DFT results

Task: estimate the r2SCAN result for LiTl2CrF6 (10-12) (space group P-3m1).
Answer: surface energy per unit area 0.30 J m⁻²

Q: What does r2SCAN, Reuss's bound at 300 K give for Os15PdSi16 (space group R3)?
A: The bulk modulus in the Reuss approximation at T = 300 K from the r2SCAN meta-GGA is 199.6 GPa.

Q: What does HSE06 give for α-CF4?
A: The calculated minimum direct band gap is 11.76 eV.

Task: estimate the r2SCAN result for Nb2PdTe6 (001) (space group C2/m).
Answer: surface energy per unit area 0.11 J m⁻²

Q: What does r2SCAN give for Rh3Ir2Al5 (space group R-3m)?
A: The magnetic moment per atom is 0.00 μB per atom.

Q: What does HSE06 give for NdCrSe3 (space group Pnma) (remark: 4f levels left out)?
A: The calculated VBM–CBM gap is 0.63 eV.

Task: estimate the HSE06 result for double perovskite La2MgHfO6 (temperature: 300).
Answer: lattice thermal conductivity along the c axis at 300 K (BTE, HSE06) 3.87 W m⁻¹ K⁻¹

Q: What does r2SCAN give for Ba2Si3O8 (space group P2_1)?
A: The magnetic moment per atom is 0.00 μB per atom.

Task: estimate the r2SCAN result for Y4Cu2Cd3 (space group P2/m).
Answer: clean-limit λ_L (r2SCAN, SOC-corrected where applicable) 70 nm, clean-limit coherence length 406 nm, r2SCAN λ⟨ω²⟩ with spin-orbit correction where applied 73 meV² and ω_log (r2SCAN, with any SOC correction) 9.4 meV

Task: estimate the r2SCAN result for Li2PtIn (space group F-43m).
Answer: width of the hyperbolic energy window 0.00 eV, CIELAB chroma 21, color coordinate L* 89, CIELAB a* -4, yellowness (b*) 20 and smallest eigenvalue of the plasma frequency tensor 7.21 eV

Q: What does r2SCAN give for LiSb3O8 (space group P2_1/c)?
A: The calculated minimum direct band gap is 1.91 eV.

Q: What does r2SCAN give for TlLaSiO4 (space group P2_12_12_1)?
A: The bulk elastic modulus is 102 GPa.

Q: What does PBEsol give for CsCl-type CuBe?
A: The shear modulus of elasticity is 79 GPa and the elastic modulus is 202 GPa.

Task: estimate the r2SCAN result for SrZnSbF (space group R-3m).
Answer: atomic volume 23.3 Å³/atom

Q: What does r2SCAN give for Sc7B8O3 (0001) (space group P-6m2)?
A: The E_vac − E_F is 4.35 eV.

Task: estimate the r2SCAN result for Na4Bi3 (space group Immm).
Answer: reflectivity difference ΔR between polarisations at λ = 633 nm 73 points